## MoWO$_{6}$ [Amm2, orthorhombic], two-dimensional crystal, 1 layer
DFT (LDA) results
remark: doubtful
conduction band minimum below the vacuum level: 8.88 eV